First-principles data

[r2SCAN] P impurity in the Σ17 (410)/[001] symmetrical tilt grain boundary of fcc Cu, areal solute density 1/0.79 nm⁻² (remark: this method missed its lab check): ΔE_seg for the most stable segregation site, bulk Cu substitutional reference (negative = attractive) = -0.79 eV